DFT results

At the DD-PBE0 on HSE06 geometries level, Co on Si's site in diamond cubic Si (space group Fd-3m) (charge -1, spin 1, about Cs symmetry, nucleus: Co with 4 Si at 2.31 to 2.33 Å, part of the defect and with the most spin) shows a net spin on the atom (in its Voronoi cell) of 1.496 electrons.